compound  space group  theory  electronic heat capacity coefficient γ<sub>el</sub> (r2SCAN functional) [mJ/(mol K²)]
ZrNb<sub>2</sub>C<sub>3</sub>  P-3m1, no. 164  r2SCAN with the coupling to phonons  6.63